First-principles data

AlSb, W at the Al position, q = +1, 2 unpaired spins by r2SCAN -> on-site spring constant k_min of tungsten in the most compliant direction 13.4 eV/Å², on-site force constant of W along the intermediate principal axis 13.5 eV/Å², W self-force constant along the stiffest principal axis 13.5 eV/Å²